First-principles data

[DFT (r2SCAN)] low-density amorphous structure of InGaZnO4 at 4.75 grams per cubic centimetre, H atom (neighbours Ga at 1.64 Å (which has 3 O), In at 2.00 Å (4 O); nearest O at 2.61 and 2.70 Å) at an O vacancy holding two H (charge +1; as two H on metals; the missing O was bonded to 2 In and 1 Ga; nearest metals Ga at 1.7 Å, In at 2.0 Å, In at 2.4 Å, Ga at 3.3 Å and Zn at 3.9 Å) (remark: a learned potential made the glass; the structure isn't a minimum in HSE06; this form is never the stable one in HSE06): isotropic hyperfine coupling a_iso(¹H) = 21 MHz, ¹H hyperfine coupling tensor principal component (smallest in magnitude) = 17.5 MHz, principal ¹H hyperfine coupling constant of intermediate magnitude = 19.0 MHz, principal hyperfine parameter A_ii of ¹H (largest in magnitude) = 26.6 MHz
[LAK on r²SCAN geometries] In-Zn-O in the amorphous phase (In:Zn at. ratio 1:3), H atom (neighbours Zn at 1.74 Å (which has 3 O), Zn at 1.85 Å (4 O), In at 2.13 Å (6 O); nearest O at 2.18 and 2.34 Å) with the most spin in its sphere at interstitial H (charge 0; as H on metal; nearest metals Zn at 1.7 Å, Zn at 1.9 Å, In at 2.1 Å, In at 2.7 Å and Zn at 3.1 Å) (remark: a learned potential made the glass; the structure isn't a minimum in HSE06; this form is never the stable one in HSE06): isotropic hyperfine coupling a_iso(¹H) = 648 MHz, ¹H hyperfine coupling tensor principal component (smallest in magnitude) = 644 MHz, principal ¹H hyperfine coupling constant of intermediate magnitude = 649 MHz, principal hyperfine parameter A_ii of ¹H (largest in magnitude) = 651 MHz
[HSE06 on r²SCAN geometries] In-Ga-O in the amorphous phase (In:Ga at. ratio 1:2), H atom (neighbours Ga at 2.04 Å (which has 4 O); nearest O at 2.29 and 2.36 Å) with the most spin in its sphere at interstitial H (charge 0; as H on metal; nearest metals Ga at 2.0 Å, Ga at 2.7 Å, Ga at 2.8 Å, Ga at 3.0 Å and Ga at 3.1 Å) (remark: a learned potential made the glass; this form is never the stable one in HSE06): isotropic hyperfine coupling a_iso(¹H) = 1276 MHz, ¹H hyperfine coupling tensor principal component (smallest in magnitude) = 1270 MHz, principal ¹H hyperfine coupling constant of intermediate magnitude = 1273 MHz, principal hyperfine parameter A_ii of ¹H (largest in magnitude) = 1286 MHz
[DFT (r2SCAN)] amorphous In-Ga-Zn oxide (In:Ga:Zn = 1:2:1), H atom (neighbours Zn at 1.94 Å (which has 4 O); nearest O at 2.18 and 2.59 Å) with the most spin in its sphere at interstitial H (charge 0; as H on metal; nearest metals Zn at 1.9 Å, Ga at 2.7 Å, Ga at 3.0 Å, Ga at 3.2 Å and Zn at 3.4 Å) (remark: a learned potential made the glass; the structure isn't a minimum in HSE06; this form is never the stable one in HSE06): isotropic hyperfine coupling a_iso(¹H) = 1162 MHz, ¹H hyperfine coupling tensor principal component (smallest in magnitude) = 1160 MHz, principal ¹H hyperfine coupling constant of intermediate magnitude = 1163 MHz, principal hyperfine parameter A_ii of ¹H (largest in magnitude) = 1164 MHz
[HSE06 on r²SCAN geometries] amorphous Ga2O3, H atom (neighbours Ga at 1.61 Å (which has 4 O), Ga at 1.76 Å (3 O); nearest O at 2.55 and 2.56 Å) at an O vacancy holding one H (charge 0; as H on metal; the missing O was bonded to 3 Ga; nearest metals Ga at 1.7 Å, Ga at 1.8 Å, Ga at 2.1 Å, Ga at 3.4 Å and Ga at 3.4 Å) (remark: not checked against measurements; a learned potential made the glass; this form is never the stable one in HSE06): isotropic hyperfine coupling a_iso(¹H) = 114 MHz, ¹H hyperfine coupling tensor principal component (smallest in magnitude) = 106 MHz, principal ¹H hyperfine coupling constant of intermediate magnitude = 109 MHz, principal hyperfine parameter A_ii of ¹H (largest in magnitude) = 128 MHz
[HSE06 on r²SCAN geometries] amorphous In-Ga-Zn oxide (In:Ga:Zn = 5:1:6), H atom (neighbours Zn at 1.75 Å (which has 3 O), Zn at 1.87 Å (4 O), In at 2.24 Å (3 O); nearest O at 2.48 and 2.60 Å) at an O vacancy holding one H (charge 0; as H on metal; the missing O was bonded to 2 In and 2 Zn; nearest metals Zn at 1.9 Å, Zn at 2.1 Å, In at 2.1 Å, In at 2.3 Å and In at 3.7 Å) (remark: not checked against measurements; a learned potential made the glass; this form is never the stable one in HSE06): isotropic hyperfine coupling a_iso(¹H) = 322 MHz, ¹H hyperfine coupling tensor principal component (smallest in magnitude) = 317 MHz, principal ¹H hyperfine coupling constant of intermediate magnitude = 320 MHz, principal hyperfine parameter A_ii of ¹H (largest in magnitude) = 328 MHz
[LAK on r²SCAN geometries] amorphous multicomponent oxide with In, Ga and Zn cations in a mole ratio of 4:2:3, H atom (neighbours Zn at 1.72 Å (which has 4 O), In at 2.38 Å (5 O); nearest O at 2.33 and 2.63 Å) with the most spin in its sphere at interstitial H (charge 0; as H on metal; nearest metals Zn at 1.7 Å, In at 2.4 Å, Zn at 3.0 Å, In at 3.2 Å and Zn at 3.2 Å) (remark: a learned potential made the glass; the structure isn't a minimum in HSE06; this form is never the stable one in HSE06): isotropic hyperfine coupling a_iso(¹H) = 838 MHz, ¹H hyperfine coupling tensor principal component (smallest in magnitude) = 836 MHz, principal ¹H hyperfine coupling constant of intermediate magnitude = 837 MHz, principal hyperfine parameter A_ii of ¹H (largest in magnitude) = 841 MHz
[HSE06 on r²SCAN geometries] amorphous In-Ga-Zn oxide (In:Ga:Zn = 1:3:2), H atom (neighbours Ga at 1.62 Å (which has 3 O); nearest O at 2.58 and 2.60 Å) at an O vacancy holding one H (charge 0; as H on metal; the missing O was bonded to 1 In and 3 Ga; nearest metals Ga at 1.7 Å, In at 2.2 Å, Ga at 2.3 Å, Ga at 2.4 Å and Ga at 3.0 Å) (remark: not checked against measurements; a learned potential made the glass; this form is never the stable one in HSE06): isotropic hyperfine coupling a_iso(¹H) = 87 MHz, ¹H hyperfine coupling tensor principal component (smallest in magnitude) = 81.0 MHz, principal ¹H hyperfine coupling constant of intermediate magnitude = 82.0 MHz, principal hyperfine parameter A_ii of ¹H (largest in magnitude) = 99.0 MHz